First-principles data

compound & functional & energy relative to the Pnma structure [meV/atom] \\
\hline
zinc-blende SnS & LDA & 405.1 \\